Calculated properties

reaction CNH2* → NH2* + C* on Al-terminated D023-ZrAl3(110) by optB88-vdW//rev-vdW-DF2 (remark: not checked against measurements) => ΔE_rxn (species adsorbed separately) -1.29 eV
reaction Ni(Me-amd)2* + H* → Ni(Me-amd)* + HMe-amd* on Ni(111), HMe-amd: N,N'-dimethylacetamidine, Me-amd: N,N'-dimethylacetamidinate by rev-vdW-DF2 (remark: this method puts whole depositions too far uphill) => ΔE_rxn (species adsorbed separately) 0.55 eV
BPSG with an atomic ratio B:P:Si = 3:2:14 (modeled as Si28B6P4O75), reaction Si-O + HCl → Si-Cl + H-O of one molecule with one Si-O bond, one bond selected for low ETS, r = 1.62 Å, CN(attacked Si) = 4 O, CN(leaving O) = 2 Si, θ(Si–O–Si) = 137° by rev-vdW-DF2 on r2SCAN+rVV10 geometries (remark: the same calculation in r2SCAN+rVV10 missed its lab check on reaction energies; the glass is a bond-switching model) => ΔrE relative to the infinitely separated molecule and glass, negative if exoergic 0.60 eV
NiCl(a) → Ni(a) + Cl(a) dissociation step on the Al-terminated NiAl(100) facet by optB88-vdW//rev-vdW-DF2 (remark: this method puts whole depositions too far uphill) => ΔE_rxn (species adsorbed separately) -0.06 eV
CH3C(CH)CH2* → CH3C(CH)CH* + H*, Al/Cu-terminated θ-CuAl2(101) by RPBE//rev-vdW-DF2 (remark: not checked against measurements; the surface itself rearranges) => ΔE_rxn (species adsorbed separately) 0.31 eV
elementary step Rh(cod)(ads) + O(ads) → Rh(cyclo[CCH2CH2CHCHCH2CH2CH])(ads) + OH(ads) on Rh(100), cod: 1,5-cyclooctadiene by optB88-vdW//rev-vdW-DF2 (remark: this method puts whole depositions too far uphill) => ΔE_rxn (species adsorbed separately) -0.06 eV
clean Si(001) 2×1, reaction Si(SiH3)4(g) → Si(SiH3)3* + SiH3* (dissociative adsorption; the two halves go to facing atoms of two dimer rows) at whichever two nearby dimer atoms give the lowest path (bare Si and bare Si), surface cell area 2.36 nm² by r2SCAN+rVV10 (remark: not checked against measurements; other bonds change too) => overall reaction energy, from the separated reactants to the product -4.44 eV
clean GaN(10-10) surface, etch step CCl4(g) → CCl3 (on 2 Ga) + Cl (on 1 Ga), where the CCl3 is held only through its Cl, with no bond from its C to the surface (CCl4 breaking its C-Cl bond), 0.99 nm² supercell by HSE06-D3(BJ)//r2SCAN+rVV10 (remark: not checked against measurements; a far lower form of the product probably exists; the path was followed in a higher electronic state) => energy of the product state with respect to the non-interacting reactants -0.89 eV
reaction Al(EtCp)(CH3)2* → Al(EtCp)(CH3)* + CH3* on Al-terminated Ni2Al3(10-11) by RPBE//rev-vdW-DF2 (remark: this method puts whole depositions too far uphill; an adsorbate's ring lies on the surface, and has nearly left its metal) => ΔE_rxn (species adsorbed separately) -0.22 eV
reaction SiBr* + H* → HBr* + Si* on Si/Ti-terminated C54-TiSi2(131) (axes a < b < c) by RPBE//rev-vdW-DF2 (remark: not checked against measurements) => ΔE_rxn (species adsorbed separately) 0.08 eV
surface site with coordination number 5 on α-AlF3(01-12), ligand transfer F* + BCl3 → Cl* + BFCl2, which hands Cl to a top Al atom (originally bonded to 5 F; already with 1 Cl in place of as many F), surface unit cell of 1.92 nm² by r2SCAN+rVV10 (remark: not checked against measurements; other bonds change too; the ligand ends on another atom) => reaction energy from the separated reactants to the separated products -0.26 eV
loss of Cl from Al(CH3CH(CH2)CH3)2Cl* to form Al(CH3CH(CH2)CH3)2* + Cl* on the RuAl(110) facet with a mixed aluminum–ruthenium top layer by optB88-vdW//rev-vdW-DF2 (remark: this method puts whole depositions too far uphill) => ΔE_rxn (species adsorbed separately) 0.20 eV
NH2/NH-terminated β-Si3N4(0001) (6.0 NH2/nm², 6.0 NH/nm²), etch step (*N)2(*NH)Ge(NH2) + HCl(g) → (*N)2(*NH)GeCl + NH3(g) (HCl replacing NH2; Ge in place of the reacting Si atom), 1.50 nm² supercell by r2SCAN+rVV10 (remark: not checked against measurements) => reaction energy from separated reactants to separated products -0.67 eV, adsorbed product complex energy with respect to the isolated reactants -0.95 eV, desorption energy E_des of the volatile product 0.28 eV
cleavage of AlH(CH3)2I* into AlH(CH3)2* and I* on Al/Cu-terminated η2-CuAl(001) (setting with b shortest and a longest) by r2SCAN+rVV10//rev-vdW-DF2 (remark: this method puts whole depositions too far uphill) => ΔE_rxn (species adsorbed separately) -0.34 eV
HCOOH* dissociation to COOH* and H* on Ir(211) with 1.6 preadsorbed methylcyclopentadienyl groups per nm², 1.82 nm² surface supercell by RPBE//rev-vdW-DF2 (remark: not checked against measurements) => ΔE_rxn (species adsorbed separately) -1.04 eV
bare Al(111), reaction Si2H6 → SiH3* + SiH3* (dissociative adsorption), 1.10 nm² cell by RPBE//r2SCAN+rVV10 (remark: not checked against measurements; other bonds change too) => overall reaction energy, from the separated reactants to the product 0.41 eV
the reaction SiIOH* → OH* + SiI* on Mo/Si-terminated tetragonal MoSi2(110) by r2SCAN+rVV10//rev-vdW-DF2 (remark: not checked against measurements) => ΔE_rxn (species adsorbed separately) 0.17 eV
cleavage of adsorbed C2H2 to adsorbed CHC plus adsorbed H on Ru/Si-terminated CsCl-type RuSi(110) precovered to 9.3 SiCl per nm², 0.97 nm² surface supercell by r2SCAN+rVV10//rev-vdW-DF2 (remark: not checked against measurements; the surface itself rearranges; the layer rearranges into a lower form than its reference; an adsorbed state may be short-lived; the layer has a lower arrangement that the search missed; the products may have a lower form, or attract) => ΔE_rxn (species adsorbed separately) 1.41 eV
Ge-terminated Si(001)-2×1, otherwise clean, reaction SbH* → Sb* + H* (decomposition of an adsorbed fragment; the group's H moves to a surface Ge atom that is bonded to its site) bridging neighbouring atoms of two dimers in one row (Ge and Ge), 2.36 nm² surface cell by r2SCAN+rVV10 (remark: not checked against measurements) => reaction energy (to the product, at the best site found) -0.84 eV
amorphous SiBCN with 8% H (modelled as Si28B24N54C8H10), reaction Si-N + HBr → Si-Br + H-N of one molecule with one Si-N bond, at one 1.77 Å bond picked for a low transition state and for a low product, with the attacked Si bonded to 3 N and 1 C, and the leaving N to 1 H, 1 B and 1 Si at angles of 108° and 146° to the bond by r2SCAN on r2SCAN+rVV10 geometries (remark: the same calculation in r2SCAN+rVV10 missed its lab check on reaction energies; the glass is a bond-switching model; other bonds change too; this glass's gap and easiest reactions may be those of defects; the molecule splits at another bond first) => ΔrE relative to the infinitely separated molecule and glass, negative if exoergic -0.93 eV
hydroxylated bixbyite In2O3(111), with 3.4 bridging OH per nm², reaction O-H* + WF6 → O-WF5* + HF (first ligand exchange), 1.78 nm² cell by HSE06-D3(BJ)//r2SCAN+rVV10 (remark: not checked against measurements) => reaction energy ΔE, separated reactants → separated products, at the most favorable site found -1.72 eV
a-HfSiO4, reaction Si-O + CH3OH → Si-OCH3 + H-O of one molecule with one Si-O bond, Si–O scission at a site chosen as representative, 1.63 Å bond, target Si bound to 4 O, leaving-group O shared by 1 Si and 1 Hf with a bridging angle of 137° by r2SCAN on r2SCAN+rVV10 geometries (remark: the same calculation in r2SCAN+rVV10 missed its lab check on reaction energies; a learned potential made the glass; other bonds change too; the search is unsure in glasses with a metal; the attacked bond doesn't fully break) => ΔrE relative to the infinitely separated molecule and glass, negative if exoergic 1.25 eV
elementary step NiCl2* → NiCl* + Cl* on NiSi(111) (Ni/Si termination) precovered with 6.9 Cl nm⁻², 1.16 nm² surface supercell by optB88-vdW//rev-vdW-DF2 (remark: this method puts whole depositions too far uphill; the layer rearranges into a higher form than its reference, and a lower one may exist) => ΔE_rxn (species adsorbed separately) -0.51 eV
formation of Mo(NH)(PF3)2* and H* from Mo(NH2)(PF3)2* on the Mo/N-terminated β-Mo2N(001) slab by RPBE//rev-vdW-DF2 (remark: this method puts whole depositions too far uphill) => ΔE_rxn (species adsorbed separately) -0.06 eV
bare Ta(110), reaction F* + H* → HF (ligand's removal by adsorbed hydrogen; following HF → F* + H*), 1.23 nm² cell by r2SCAN+rVV10 (remark: not checked against measurements) => reaction energy including product desorption 3.36 eV, ΔEr to the adsorbed product state, prior to desorption 2.93 eV, desorption energy of the gas-phase product 0.42 eV
HfF2* dissociation to HfF* + F* over Si-terminated HfSi(210) (lattice constants b < c < a) by rev-vdW-DF2 (remark: this method puts whole depositions too far uphill) => ΔE_rxn (species adsorbed separately) 0.95 eV
the reaction CH4* → CH3* + H* on Sc/Si-terminated ScSi(010) (axes c < a < b) by rev-vdW-DF2 (remark: not checked against measurements) => ΔE_rxn (species adsorbed separately) 0.01 eV
a-InGaZnO4, reaction Ga-O + H2O → Ga-OH + H-O of one molecule with one Ga-O bond, min. found across such bonds by r2SCAN+rVV10 (remark: this method missed its lab check on reaction energies; a learned potential made the glass; the search is unsure in glasses with a metal; the attacked bond doesn't fully break) => ΔrE relative to the infinitely separated molecule and glass, negative if exoergic -0.90 eV
the reaction Mo(CH2CHCH2)Cp(CO)2* + O* → Mo(CH2CHCH2)(CO)2* + cyclo[CH(O)CHCHCHCH]* on Mo(111) by RPBE//rev-vdW-DF2 (remark: this method puts whole depositions too far uphill) => ΔE_rxn (species adsorbed separately) 0.23 eV
bare In0.5Ga0.5As(110), etch step *Ga + *AsH2 + HBr(g) → *Ga-Br + AsH3(g) (HBr turning AsH2 into AsH3, with its Br going to Ga; once the site has reacted with 2 HBr), 1.46 nm² cell by r2SCAN+rVV10 (remark: not checked against measurements; other bonds change too; the alloy is an ordered stand-in) => reaction energy ΔE at the most favourable site found (isolated reactants to isolated products) -0.84 eV
Ge(111) with a full layer of H, one on each top Ge atom, etch step (*Ge)GeHCl2 + H(g) → *Ge• + GeH2Cl2(g) (H• breaking the last Ge-Ge back bond), surface unit cell of 1.25 nm² by RPBE//r2SCAN+rVV10 (remark: not checked against measurements) => ΔE_rxn (separated reactants → separated products, most favourable site found) -1.44 eV
hydroxylated rutile SnO2 (110) surface with terminal and bridging OH densities of 4.7 and 4.7 nm⁻² respectively, reaction O-H* + SnEt4 → O-SnEt3* + C2H6 (first ligand exchange), surface cell area 1.29 nm² by RPBE//r2SCAN+rVV10 (remark: not checked against measurements; other bonds change too; sensitive to the slab's thickness) => reaction energy from separated reactants to separated products -0.37 eV, product-complex energy relative to the separated reactants (products adsorbed, not yet desorbed) -0.15 eV, desorption energy of the gas-phase product -0.22 eV